Simulation summary

Crystal; Space group; Case; Method; Surface energy per unit area [J m-2]
TaB; Cmcm; (010) surface; DFT-r2SCAN; 3.4